Simulation summary

crystal	space group	case	functional	remark	result
infinite-layer CuCaO$_2$	-	uniaxial strain ∥ [110]: +1.5%	r²SCAN	-	cell volume per atom 11.7 Å3/atom
ZnCdMg$_2$Se$_4$	Cm, No. 8	-	r²SCAN	-	electron band mass 0.17 m_0
GaSeH	P1, No. 1	-	HSE06+D3(BJ)	-	calculated bandgap energy 2.81 eV
AlZrSc$_2$N	P4/mmm, No. 123	-	HSE06	doubtful: it includes the strain energy of another functional's geometry	formation energy per atom -1.10 eV/atom
Hf$_2$LaNaO$_6$	R3, No. 146	-	r²SCAN	-	cell volume per atom 13.3 Å3/atom
Pb$_2$HgCl$_4$	C2/m, No. 12	-	PET-OMAD-S (machine-learned potential)	-	lowest zone-center optical phonon frequency (negative if imaginary) 11.61 1/cm
GaInV$_4$	C2/m, No. 12	-	r²SCAN	-	DOS near E$_F$ (about ±0.2 eV) 0.747 states/eV per atom
PbSnTi$_6$	Amm2, No. 38	-	LDA	-	DOS near E$_F$ (about ±0.4 eV) 1.242 states/eV per atom
CdZnBe$_2$Se$_4$	I-4, No. 82	-	PBEsol	-	static k value 9.6
CdI2-type vanadium diiodide	P-3m1, No. 164	uniaxial strain ∥ [1-100]: -3%	LDA	-	lowest zone-center optical phonon frequency (negative if imaginary) 96.34 1/cm
Al$_2$SeS	P2/m, No. 10	-	rVV10	-	hole effective mass m$_h$* harmonically averaged over directions 0.439 m_0; Hill shear modulus 17.84 GPa; polycrystalline Young's modulus (Hill) 45.44 GPa; maximum zone-centre phonon frequency ω$_{max}$ of the modelled cell 459.3 1/cm; Poisson's ratio ν$_H$ in the Hill approximation 0.273
1T-niobium disulphide	-	-	r2SCAN+D3(BJ)	-	cell volume per atom 19.3 Å3/atom
HgMnCl$_2$	C2/m, No. 12	+0.8% biaxial strain parallel to (010)	r²SCAN	-	cell volume per atom 27.5 Å3/atom
HfSiC$_2$	P6$_3$mc, No. 186	-	PBEsol	-	formation energy per atom -0.06 eV/atom
AlWTiC	P-3m1, No. 164	-	r²SCAN	-	formation energy per atom -0.45 eV/atom
HfCu$_2$BaS$_4$	I222, No. 23	uniaxial strain ∥ [100]: +1.2%	AM05	-	strain energy per atom 0.670 meV per atom; longitudinal stress in uniaxial tension (+) or compression (−) 0.779 GPa